Computed values

Crystal  System  Method  Remark  Total electron-impact ionization cross section at 10 eV [Å²]  Total electron-impact ionization cross section at 12 eV [Å²]  Total electron-impact ionization cross section at 15 eV [Å²]  Total electron-impact ionization cross section at 20 eV [Å²]  Total electron-impact ionization cross section at 30 eV [Å²]  Total electron-impact ionization cross section at 50 eV [Å²]
gaseous SiI(OMe)  name: iodo(methoxo)silicon  binary-encounter-Bethe (BEB) theory on Hartree-Fock orbitals with an ωB97M-V threshold  not checked against measurements  0.250  1.44  3.33  6.20  9.86  12.3
gaseous Te(OH)  name: hydroxotellurium  binary-encounter-Bethe (BEB) theory on Hartree-Fock orbitals with an ωB97M-V threshold  not checked against measurements  0.360  1.09  2.06  3.53  5.39  6.61
gaseous ZnMe2(PH3)  name: dimethyl(phosphine)zinc  binary-encounter-Bethe (BEB) theory on Hartree-Fock orbitals with an ωB97M-V threshold  not checked against measurements  0.163  0.763  2.17  5.47  9.91  13.3
gaseous NbBr2  name: niobium dibromide  binary-encounter-Bethe (BEB) theory on Hartree-Fock orbitals with an ωB97M-V threshold  not checked against measurements; Hartree-Fock's electronic state may differ from DFT's  0.216  0.712  3.11  6.48  10.2  12.5
gaseous CBr  name: bromomethylidyne radical  binary-encounter-Bethe (BEB) theory on Hartree-Fock orbitals with an ωB97M-V threshold  not checked against measurements  0.0975  0.280  1.04  2.45  4.23  5.55
gaseous SiOI  name: iodooxosilicon  binary-encounter-Bethe (BEB) theory on Hartree-Fock orbitals with an ωB97M-V threshold  not checked against measurements  0.0507  0.450  1.78  4.01  6.75  8.68
gaseous BHF  name: fluorohydridoboron  binary-encounter-Bethe (BEB) theory on Hartree-Fock orbitals with an ωB97M-V threshold  not checked against measurements  0.0791  0.253  0.477  0.929  1.92  2.83
gaseous AlH2Et  name: ethyldihydridoaluminium  binary-encounter-Bethe (BEB) theory on Hartree-Fock orbitals with an ωB97M-V threshold  not checked against measurements  0.0209  0.415  1.53  3.98  7.18  9.42
gaseous InMe3  name: trimethylindium (TMIn)  binary-encounter-Bethe (BEB) theory on Hartree-Fock orbitals with an ωB97M-V threshold  not checked against measurements  0.307  0.993  2.19  5.36  9.47  12.9
gaseous SeH(OMe)  name: hydrido(methoxo)selenium  binary-encounter-Bethe (BEB) theory on Hartree-Fock orbitals with an ωB97M-V threshold  not checked against measurements  0.161  0.583  1.49  3.26  5.89  8.07
gaseous Hdmpd  name: 2,4-dimethyl-1,3-pentadiene  binary-encounter-Bethe (BEB) theory on Hartree-Fock orbitals with an ωB97M-V threshold  not checked against measurements  0.367  0.997  2.28  5.95  11.6  16.3
gaseous Ni(PF3)3  name: tris(trifluorophosphine)nickel  binary-encounter-Bethe (BEB) theory on Hartree-Fock orbitals with an ωB97M-V threshold  not checked against measurements; its ionization threshold is unsure; Hartree-Fock's electronic state may differ from DFT's  0.167  0.425  0.951  2.24  7.10  13.2
gaseous SiCl2(OSiMe3)  name: dichloro(trimethylsiloxo)silicon  binary-encounter-Bethe (BEB) theory on Hartree-Fock orbitals with an ωB97M-V threshold  not checked against measurements  0.182  0.443  1.99  6.91  14.0  19.9
gaseous SiCl4(PMe3)  name: tetrachloro(trimethylphosphine)silicon  binary-encounter-Bethe (BEB) theory on Hartree-Fock orbitals with an ωB97M-V threshold  not checked against measurements  0.0956  0.630  3.08  9.19  18.0  25.2
gaseous WHF3  name: trifluorohydridotungsten  binary-encounter-Bethe (BEB) theory on Hartree-Fock orbitals with an ωB97M-V threshold  not checked against measurements; Hartree-Fock's electronic state may differ from DFT's  0.0922  0.308  0.682  1.64  3.97  6.22
gaseous PhCF3  name: trifluoromethylbenzene  binary-encounter-Bethe (BEB) theory on Hartree-Fock orbitals with an ωB97M-V threshold  not checked against measurements  0.0469  0.642  1.59  3.93  8.62  13.4